Calculated properties

| compound | symmetry | system | theory | remark | result |
|---|---|---|---|---|---|
| Si | - | complex formed by a substitutional tin atom and a fluorine interstitial defect, net magnetization 0 μB (q = +1), 1 μB (q = 0), metastable geometry for q = +1 | HSE06 hybrid DFT | it has rearranged away from the named sites; one charge is never the lowest (negative U); the pair isn't bound at some charges; from an extrapolated curve; such values missed their lab check | relaxation energy in charge state 0, from the equilibrium geometry of charge state +1 0.09 eV; S_HR in charge state 0, from the geometry of charge state +1 8.6 |
| hexagonal La2O3 | P-3m1 | cobalt-for-lanthanum substitution, net magnetization 3 μB (q = -1), 2 μB (q = -2), metastable geometry for q = -2 | HSE06 hybrid DFT | it has rearranged away from the named sites; from an extrapolated curve; such values missed their lab check | relaxation energy in charge state -2, from the equilibrium geometry of charge state -1 1.44 eV |
| MgO | - | iron-for-magnesium substitution, total magnetic moment 4 μB for q = +2 and 5 μB for q = +1 | r2SCAN meta-GGA | from an extrapolated curve; such values missed their lab check | relaxation energy in charge state +2, from the equilibrium geometry of charge state +1 1.15 eV; S_HR in charge state +2, from the geometry of charge state +1 18 |
| wurtzite AlN | P63mc | Zn on Al's site next to a vacancy of Al, net spin 2 μB at charge -2 and 1 μB at charge -3, in a metastable form at charge -3 | r2SCAN meta-GGA | the pair isn't bound at some charges; such values missed their lab check | relaxation energy in charge state -2, from the equilibrium geometry of charge state -3 0.52 eV; S_HR in charge state -2, from the geometry of charge state -3 7.5; ħΩ (charge -2, -2/-3 configuration coordinate) 57 meV; relaxation energy in charge state -3, from the equilibrium geometry of charge state -2 0.64 eV; S_HR in charge state -3, from the geometry of charge state -2 8.5; ħΩ (charge -3, -2/-3 configuration coordinate) 66 meV |
| beta-Si3N4 | P63/m | O on N's site next to a vacancy of N, on the N site with 3 Si neighbours at a mean 1.73 Å and the N site with 3 Si neighbours at a mean 1.74 Å, net spin 0 μB at charge +2 and 1 μB at charge +1, in a metastable form at charge +2 | HISS | one charge is never the lowest (negative U); the pair isn't bound at some charges; such values missed their lab check | relaxation energy in charge state +2, from the equilibrium geometry of charge state +1 1.60 eV; S_HR in charge state +2, from the geometry of charge state +1 38; ħΩ (charge +2, +2/+1 configuration coordinate) 38 meV; relaxation energy in charge state +1, from the equilibrium geometry of charge state +2 1.96 eV; S_HR in charge state +1, from the geometry of charge state +2 42; ħΩ (charge +1, +2/+1 configuration coordinate) 44 meV |
| sinoite (Si2N2O) | - | cobalt-for-silicon substitution, total magnetic moment 5 μB for q = 0 and 4 μB for q = -1 | r2SCAN meta-GGA | such values missed their lab check | relaxation energy in charge state 0, from the equilibrium geometry of charge state -1 0.61 eV; S_HR in charge state 0, from the geometry of charge state -1 9.5; ħΩ (charge 0, 0/-1 configuration coordinate) 48 meV; relaxation energy in charge state -1, from the equilibrium geometry of charge state 0 0.63 eV; S_HR in charge state -1, from the geometry of charge state 0 9.7; ħΩ (charge -1, 0/-1 configuration coordinate) 49 meV |
| ferroelectric orthorhombic HfO2 | - | native oxygen interstitial, total magnetic moment 0 μB for q = 0 and 1 μB for q = -1 | HSE06 hybrid DFT | a lower electronic state was found; one charge is never the lowest (negative U); from an extrapolated curve; such values missed their lab check | relaxation energy in charge state -1, from the equilibrium geometry of charge state 0 4.02 eV; S_HR in charge state -1, from the geometry of charge state 0 100 |
| 4H-SiC | - | complex formed by antisite silicon on the carbon sublattice and a fluorine interstitial defect, C(h) site, total magnetization 0 μ_B (q = +1) and 1 μ_B (q = 0), metastable structure at q = +1 | HSE06 hybrid DFT | one charge is never the lowest (negative U); from an extrapolated curve; such values missed their lab check | relaxation energy in charge state 0, from the equilibrium geometry of charge state +1 2.14 eV |
| cubic Y2O3 | Ia-3 | nitrogen-for-oxygen substitution, total magnetic moment 1 μB for q = +2 and 0 μB for q = +1 | HISS | one charge is never the lowest (negative U); the spin is unsure; such values missed their lab check | relaxation energy in charge state +2, from the equilibrium geometry of charge state +1 1.42 eV; S_HR in charge state +2, from the geometry of charge state +1 28; ħΩ (charge +2, +2/+1 configuration coordinate) 46 meV; relaxation energy in charge state +1, from the equilibrium geometry of charge state +2 1.35 eV; S_HR in charge state +1, from the geometry of charge state +2 30; ħΩ (charge +1, +2/+1 configuration coordinate) 41 meV |
| monoclinic ZrO2 | P21/c | native oxygen interstitial, total magnetic moment 1 μB for q = +1 and 0 μB for q = 0 | HSE06 hybrid DFT | one charge is never the lowest (negative U); such values missed their lab check | relaxation energy in charge state 0, from the equilibrium geometry of charge state +1 1.74 eV |
| rutile SnO2 | P42/mnm | Ni on Sn's site, net spin 0 μB at charge 0 and 1 μB at charge -1, in a metastable form at charge -1 | HISS | a lower electronic state was found; such values missed their lab check | relaxation energy in charge state 0, from the equilibrium geometry of charge state -1 0.98 eV; S_HR in charge state 0, from the geometry of charge state -1 19; ħΩ (charge 0, 0/-1 configuration coordinate) 44 meV; relaxation energy in charge state -1, from the equilibrium geometry of charge state 0 1.05 eV; S_HR in charge state -1, from the geometry of charge state 0 21; ħΩ (charge -1, 0/-1 configuration coordinate) 44 meV |
| α-Al2O3 | - | silver-for-aluminum substitution, total magnetic moment 1 μB for q = -1 and 0 μB for q = -2 | r2SCAN meta-GGA | such values missed their lab check | relaxation energy in charge state -1, from the equilibrium geometry of charge state -2 1.31 eV; S_HR in charge state -1, from the geometry of charge state -2 39; ħΩ (charge -1, -1/-2 configuration coordinate) 26 meV; relaxation energy in charge state -2, from the equilibrium geometry of charge state -1 1.41 eV; S_HR in charge state -2, from the geometry of charge state -1 46; ħΩ (charge -2, -1/-2 configuration coordinate) 24 meV |
| zinc-blende Ge0.5Si0.5 | - | palladium-for-silicon substitution | DD-RSH-CAM | unreliable, as a larger cell changes the relaxation energy greatly | Franck-Condon shift d_FC for capture of a hole by a center of charge -1 0.15 eV |
| monoclinic Ga2O3 | - | complex formed by a carbon-for-oxygen substitution and a hydrogen interstitial defect, O site type: 3 × Ga at mean 1.91 Å, spin polarization 1 μB at q = +2 and 0 μB at q = +1, metastable minimum used for q = +1 | HISS | it has rearranged away from the named sites; one charge is never the lowest (negative U); such values missed their lab check | relaxation energy in charge state +2, from the equilibrium geometry of charge state +1 1.71 eV; S_HR in charge state +2, from the geometry of charge state +1 41; ħΩ (charge +2, +2/+1 configuration coordinate) 38 meV; relaxation energy in charge state +1, from the equilibrium geometry of charge state +2 2.21 eV; S_HR in charge state +1, from the geometry of charge state +2 45; ħΩ (charge +1, +2/+1 configuration coordinate) 46 meV |
| luzonite Ga3AlAs4 | P-43m | Pd on Al's site, an ordered alloy | HSE06 hybrid DFT | unreliable, as a larger cell changes the relaxation energy greatly | Franck-Condon shift d_FC for capture of an electron by a center of charge 0 0.17 eV; avg. phonon energy (e⁻ capture at q = 0) 20 meV |
| HfZrO4 | Pc | interstitial N, net spin 0 μB at charge -1 and 1 μB at charge -2 | r2SCAN meta-GGA | one charge is never the lowest (negative U); from an extrapolated curve; such values missed their lab check | relaxation energy in charge state -2, from the equilibrium geometry of charge state -1 2.93 eV; S_HR in charge state -2, from the geometry of charge state -1 66 |